Simulation summary

| Formula | Space group | System | Theory | Remark | Overall reaction energy, normalised to the number of atoms removed [eV] |
|---|---|---|---|---|---|
| HfF$_4$ (100) with one HfF$_4$ unit added | - | reaction Hf* + 4 F* + 3 SiBr4(g) → HfFBr3(g) + 3 SiFBr3(g) at the added Hf atom (originally bonded to 6 F), lateral cell area of 1.52 nm² | RPBE//r²SCAN+rVV10 | r2SCAN+rVV10 missed its lab check on which materials etch | -0.81 |
| fluorinated m-HfO$_2$($\bar{1}$11) with 18.3 F/nm² | - | reaction Hf* + 4 F* + 2 PMe3(g) → Hf vacancy + HfF4(PMe3)2(g) at a top Hf atom (originally bonded to already come out onto the surface, 6.3 Å from its site, and has 6 F), reconstructed surface, 1.31 nm² cell | ωB97M-V//r²SCAN+rVV10 | not checked against measurements; the surface has many rebuilt forms, and lower ones may exist; the surface is metastable, as it has a lower form | 1.26 |
| InF3(01-12) | - | reaction In* + 3 F* + 3 H2(g) → In vacancy + InH3(g) + 3 HF(g) at a top In atom (originally bonded to 6 F), 1.17 nm² cell | RPBE//r²SCAN+rVV10 | r2SCAN+rVV10 missed its lab check on which materials etch | 4.49 |
| α-AlF$_3$(01$\bar{1}$2), 5c site | - | reaction Al* + 3 F* + HBr(g) → Al vacancy + AlF2Br(g) + HF(g) at a top Al atom (originally bonded to 5 F), lateral cell area of 1.92 nm² | HSE06-D3(BJ)//r²SCAN+rVV10 | r2SCAN+rVV10 missed its lab check on which materials etch | 5.37 |
| amorphous Al2O3 with 7.2 F per nm² | - | reaction Al* + 3 F* + 2 HCl(g) → Al vacancy + AlFCl2(g) + 2 HF(g) at a top Al atom (originally bonded to 2 O and 2 F), 1.11 nm² cell | HSE06-D3(BJ)//r²SCAN+rVV10 | r2SCAN+rVV10 missed its lab check on which materials etch; one patch of a glass that a learned potential made; the surface is metastable, as it has a lower form | 3.52 |
| GaF$_3$ (amorphous) | - | reaction Ga* + 3 F* + 3 CH4(g) → Ga vacancy + Ga(CH3)3(g) + 3 HF(g) at a top Ga atom (originally bonded to 5 F), lateral cell area of 1.39 nm² | HSE06-D3(BJ)//r²SCAN+rVV10 | r2SCAN+rVV10 missed its lab check on which materials etch; one site of one small amorphous model | 5.47 |
| bulk solid phase of LaF$_3$ | P-3c1 | etch reaction LaF3(s) + 2 NH3(g) → LaF3(NH3)2(g) | RPBE//r²SCAN+rVV10 | only r2SCAN+rVV10 has a lab check's verdict | 1.06 |
| bulk solid phase of NiCl$_2$ | R-3m | etch reaction NiCl2(s) + 2 HBr(g) → NiBr2(g) + 2 HCl(g) | RPBE//r²SCAN+rVV10 | only r2SCAN+rVV10 has a lab check's verdict | 0.55 |
| bulk solid phase of ZrF$_4$ | C2/c | etch reaction ZrF4(s) + 3 NH3(g) → ZrF(NH2)3(g) + 3 HF(g) | rev-vdW-DF2//r²SCAN+rVV10 | only r2SCAN+rVV10 has a lab check's verdict | 5.64 |
| fluorinated wurtzite ZnO(10-10), with 11.9 F per nm² | - | reaction Zn* + 2 F* + 2 Htfac(g) → Zn vacancy + Zn(tfac)2(g) + 2 HF(g) (tfac = trifluoroacetylacetonate) at a top Zn atom (originally bonded to 4 F and 1 O), 1.34 nm² cell | r²SCAN+rVV10 | this method missed its lab check on which materials etch; the surface is metastable, as it has a lower form | 1.59 |
| (100) surface of β-ZrF$_4$ | - | reaction Zr* + 4 F* + 2 pyridine(g) → Zr vacancy + ZrF4(py)2(g) (py = pyridine) at a top Zr atom (originally bonded to 6 F), lateral cell area of 1.54 nm² | HSE06-D3(BJ)//r²SCAN+rVV10 | not checked against measurements | 1.08 |
| chlorinated m-HfO$_2$($\bar{1}$11), Cl areal density 9.2 × 10¹⁴ cm⁻² | - | reaction Hf* + 4 Cl* + CH3OH(g) → Hf vacancy + HfCl3(OCH3)(g) + HCl(g) at a top Hf atom (originally bonded to 4 O and 3 Cl), lateral cell area of 1.31 nm² | RPBE//r²SCAN+rVV10 | r2SCAN+rVV10 missed its lab check on which materials etch; includes the strain of a crowded layer; may include a rearrangement of the surface | -2.37 |